DFT results

Formula, Theory, Remark, Binding energy of the free neutral atom to the sheet (positive if bound) [eV]
interstitial H inside the layer in free-standing monolayer 2H-MoSe2, HSE06, not checked against measurements, 0.97
intralayer interstitial Mn in free-standing monolayer WSe2 (2H phase), r2SCAN+rVV10, the same atoms are lower as another defect; not checked against measurements, -0.06
chlorine adatom on a free-standing trigonal-prismatic (2H) MoTe2 monolayer, HSE06, not checked against measurements, 1.09
Mg adatom on a freestanding h-BN monolayer, rev-vdW-DF2, not checked against measurements, 0.15
"freestanding 2H-MoS2 (monolayer, 4% biaxial tensile strain) with one adsorbed Mo atom", HSE06, depends on the cell's size; the same atoms are lower as another defect; not checked against measurements, 1.35
nitrogen adatom on a free-standing trigonal-prismatic (2H) WS2 monolayer, r2SCAN+rVV10, the same atoms are lower as another defect; not checked against measurements, 0.92